DFT results

## ZnAl$_{4}$As$_{4}$S in R3m, -2.4% biaxial strain in the (0001) plane
MS2 results
hole effective mass m$_{h}$* harmonically averaged over directions: 0.366 mₑ

## Ag$_{2}$CdSiS$_{3}$Te in Cm, +2.4% biaxial strain in the (001) plane
HLE17 results
hole effective mass m$_{h}$* harmonically averaged over directions: 1.026 mₑ